Computed values

| compound | space group | method | single-crystal elastic constant C11 [GPa] | single-crystal elastic constant C12 [GPa] | single-crystal elastic constant C44 [GPa] |
|---|---|---|---|---|---|
| MoSCl | F-43m | r2SCAN | 105 | 44.7 | 47.9 |